Q: What does PBEsol give for tetragonal In4CuAu [No. 97] (remark: doubtful: it includes the strain energy of another functional's geometry)?
A: The E_f is -0.1 eV/atom.

Task: estimate the LDA result for tetragonal Al2BiLuO6 [No. 123].
Answer: E_f -2.9 eV/atom

Q: What does SevenNet-0+D3(BJ) (machine-learned potential) give for monoclinic ordered Cd0.25Zn0.75O [No. 8] (P1 chemical order, 46% hetero-pairs)?
A: The E_f is -1.4 eV/atom.

Q: What does LAK give for monoclinic ordered Hf3Ta0.5Nb0.5C4 [No. 12] (remark: doubtful: it includes the strain energy of another functional's geometry)?
A: The E_f is -1.0 eV/atom.

Task: estimate the PBE+U result for tetragonal CuPd8Nb2Gd [No. 139].
Answer: E_f -0.5 eV/atom

Task: estimate the PBE result for rock-salt LaSe.
Answer: E_f -2.0 eV/atom
In experiments on it, the formation enthalpy is -398.5 kJ/mol, or -2.0651 eV/atom (298 K).

Q: What does MACE-MPA-0 (machine-learned potential) give for Nb3MoRu5Co3 [Pmm2]?
A: The E_f is -0.1 eV/atom.

Task: estimate the r²SCAN result for orthorhombic TiTaN2 [No. 44].
Answer: E_f -1.5 eV/atom

Task: estimate the revPBE result for CsHg4As3 [P4/mmm].
Answer: E_f -0.3 eV/atom

Q: What does PBE give for rhombohedral HgAu3MnBe3 [No. 146] (remark: doubtful: it includes the strain energy of another functional's geometry)?
A: The E_f is 0.1 eV/atom.

Q: What does PBEsol give for rhombohedral Zr7Pb2O16 [No. 148]?
A: The E_f is -3.2 eV/atom.

Task: estimate the r2SCAN+rVV10 result for Pb2HfTiO6 [P4/mmm].
Answer: E_f -2.8 eV/atom

Q: What does r²SCAN give for orthorhombic Ti2HfO6 [No. 21] (remark: doubtful: it includes the strain energy of another functional's geometry)?
A: The E_f is -3.3 eV/atom.

Task: estimate the PET-OMAD-S (machine-learned potential) result for monoclinic NbSiC2 [No. 6].
Answer: E_f 0.1 eV/atom

Task: estimate the PBE+U result for triclinic V3HgLi2O8 [No. 2].
Answer: E_f -2.0 eV/atom

Q: What does PBE give for tetragonal ScYCaO4 [No. 107]?
A: The E_f is -3.2 eV/atom.